Simulation summary

formula & symmetry & functional & rigidity modulus [GPa] & Young's modulus [GPa] \\
\hline
Ru4ZrHfSi2 & P4/mmm, no. 123 & r²SCAN & 118 & 303 \\